Calculated properties

[GGA-PBEsol] C1 (CaF2-type) CoSi2 with Mo substituted on Co sites at the Σ11 (113)[1-10] symmetric tilt grain boundary, one solute atom per 0.94 nm² (remark: not checked against measurements; the fracture surfaces are metastable): solute-induced change in the work of separation per solute atom in the Rice-Wang model, solute staying where cleavage leaves it (negative = embrittling) = 0.39 eV
[scalar-relativistic r2SCAN] an isolated pair of neutral V and Cr atoms, lowest electronic state found, spin-unrestricted: ⟨S²⟩(R = 0.5 Å) = 3.76, ⟨S²⟩(R = 0.6 Å) = 0.76, ⟨S²⟩(R = 0.7 Å) = 0.76, ⟨S²⟩(R = 0.8 Å) = 0.75, ⟨S²⟩(R = 0.9 Å) = 0.75, ⟨S²⟩(R = 1 Å) = 0.75
[r2SCAN on r2SCAN+rVV10 geometries] freestanding (011)-oriented HfO2 thin film 8 cation layers thick, cut from the ferroelectric orthorhombic Pca2_1 phase, polar axis c, with 4 H2O taken up on each face and 1 × (H⁺ taken off on the positive face and H⁺ added on the negative face) per 37 Å² cell (remark: not checked against measurements; rough, as the bare film leaves this phase): reaction energy per cell of the bare film taking up H2O (negative when exothermic) = -9.028 eV
[rev-vdW-DF2] CH2CH2OH adsorbed on the Co(0001) surface (remark: this method missed its lab check): formation energy E_f with respect to gaseous CH4, H2O and H2 = 1.68 eV
[GGA-PBEsol] cubic InAs (F-43m), F_i center, charge -1 (remark: the host's gap nearly or wholly closes in this functional): spring constant along the F–In axis for each of the 3 nearest In atoms = 0.1 eV/Å², k_stretch(F–In) for the 4th nearest In = 0.1 eV/Å², spring constant along the F–As axis for each of the 6 nearest As atoms = 1.0 eV/Å²
[r2SCAN+rVV10] F adsorbed on clean W(110), coverage 3.5 nm⁻², 0.85 nm² cell: avg. Bader partial charge, added F on 2 W = -0.72 e, mean F-W bond length for added fluorine bonded to 2 W = 2.116 angstrom
[binary-encounter-Bethe (BEB) theory on Hartree-Fock orbitals with an ωB97M-V threshold] gaseous Mo(NtBu)H2, name: (tert-butylimido)dihydridomolybdenum (remark: not checked against measurements; Hartree-Fock's electronic state may differ from DFT's): total electron impact ionisation cross-section at 70 eV = 17.5 Å², total electron impact ionisation cross-section at 100 eV = 17.1 Å², total electron impact ionisation cross-section at 200 eV = 13.6 Å², total electron impact ionisation cross-section at 500 eV = 8.02 Å², total electron impact ionisation cross-section at 1000 eV = 4.87 Å²
[HSE06//r2SCAN+rVV10] fluorinated bixbyite In2O3(111) with 3.4 bridging F/nm², after substituting 2 F for each of 1.7 O/nm², 1.78 nm² cell: E_HOMO of the slab (vs. vacuum level) = -8.18 eV, slab EC relative to the vacuum level = -5.38 eV
[r2SCAN ΔSCF on r2SCAN+rVV10 geometries] α-cristobalite SiO2(101) with 4.9 single silanols per nm², C atom (in a molecule with no bond to the surface; bonded to O and 2 C; one of 2 alike) of intact adsorbed hexafluoroacetylacetone (enol), coverage 0.61 per nm² (remark: not checked against measurements; less sure, as electrons probably drifted into a level that the hole pulls down): C 1s ΔBE (ref. C in gas-phase hfacH, bonded to O and 2 C, bonds to non-H atoms 1.31, 1.36 and 1.52 Å) = -0.11 eV, final-state (screening) part of the C 1s shift (relative to C bonded to O and 2 C in gaseous Hhfac, 1.31, 1.36 and 1.52 Å from its heavy neighbours) = -0.76 eV
[PBE0-D3(BJ)] gaseous ScCl2Br: permanent dipole moment = 0.04 D, highest occupied molecular orbital (HOMO) energy = -8.81 eV, theoretical HOMO-LUMO separation = 5.60 eV, zero-point vibrational energy (ZPVE) = 8.6 kJ/mol, S⦵(298 K) = 349 J/(mol K), harmonic wavenumber of the most intense infrared absorption = 480 1/cm
[rev-vdW-DF2] cyclo[CH2CH2CH2CH2CH2CH] adsorbed on Mo(321) (remark: this method missed its lab check): ΔE_form (ref. CH4(g) and H2(g)) = 3.12 eV
[PBE0-D3(BJ)//ωB97X-D3(BJ)] the gas-phase insertion ScBr3 + SiH2 → Sc(SiH2Br)Br2 (remark: the same calculation in ωB97M-V missed its lab check on transition metals' reaction enthalpies; the bond is only partly broken in the product): H(products) − H(reactants) at 298 K = -187.4 kJ/mol
[r2SCAN+rVV10] a 6-atom Mn cluster on TiN(111), with a full layer of NH in the places of the next N, lowest form found, unreacted with the surface (remark: this method missed its lab check; a larger cell may hold a lower, longer shape; rests on an intact structure that is metastable against reacting with the surface; an idealized termination): energy per atom to break the cluster up completely into isolated adatoms on the surface = -0.02 eV, energy cost of splitting off one atom as an isolated adatom = 0.06 eV, average binding energy per atom of the supported cluster, free-atom reference (positive = bound) = 2.27 eV, energy cost of dividing into two surface-bound clusters with 4 and 2 atoms = -0.41 eV, energy cost of dividing into two surface-bound clusters with 3 and 3 atoms = -0.57 eV
[scalar-relativistic r2SCAN] Sr–Pt pair (neutral atoms, isolated), lowest electronic state found: energy of the highest occupied orbital at an internuclear distance of 0.8 Å = -2.77 eV, energy of the highest occupied orbital at an internuclear distance of 0.9 Å = -3.12 eV, energy of the highest occupied orbital at an internuclear distance of 1 Å = -3.24 eV, energy of the highest occupied orbital at an internuclear distance of 1.1 Å = -3.24 eV, energy of the highest occupied orbital at an internuclear distance of 1.2 Å = -3.21 eV, energy of the highest occupied orbital at an internuclear distance of 1.3 Å = -3.18 eV
[LAK on r2SCAN geometries] a-GaZnO (Ga:Zn = 1:1), O atom (bonded to 2 Ga and 1 Zn at 1.84 to 2.12 Å), defect-free, quenched sample 2 (remark: such values missed their lab check; a learned potential made the glass): ¹⁷O quadrupole coupling C_Q (eQV_zz/h) = 5.44 MHz
[r2SCAN + a Boltzmann size-effect model] B19 AuCd (Pmma), (101) top surface, current in that plane and perpendicular to [010], single crystal with fully diffuse surfaces (remark: not checked against measurements; its bulk resistivity comes from a calculation that missed its lab check): line resistivity at 295 K (5 nm CD, aspect ratio 1) = 25.1 μΩ-cm, line resistivity at 295 K (10 nm CD, aspect ratio 1) = 16.3 μΩ-cm, line resistivity at 295 K (20 nm CD, aspect ratio 1) = 11.8 μΩ-cm